First-principles data

| Formula | Symmetry | Case | Theory | Result |
|---|---|---|---|---|
| BrFK2 | R-3m | - | PBEsol | lowest Γ-point phonon frequency excluding acoustic modes (imaginary reported as negative) 97.30 cm-1 |
| Al2IrRu2Ti | Cmmm | - | r2SCAN+SOC | calculated electronic band gap 0.00 eV |
| CHfN3Zr3 | Pmm2 | - | AM05 | volume per atom 11.9 Å³/atom |
| GeSi2W3 | P4/mmm | - | PET-MAD-S 1.6 (machine-learned potential) | bulk modulus B 232 GPa |
| Ag2BaS2Se2Sn | C2 | - | TM | harmonic mean of the directional hole effective masses 0.376 m_e |
| AlIn4Sb5 | I-4m2 | shear strain of +0.75% between the [110] and [001] directions | r2SCAN | strain energy per atom 0.186 meV/atom; shear stress 0.234 GPa |
| BiGaSO6 | P312 | - | r2SCAN+D3(BJ) | harmonic mean of the directional hole effective masses 0.606 m_e |
| MoNb2Ni | P4/mmm | - | RPA@r2SCAN | ΔEf -0.09 eV atom⁻¹ |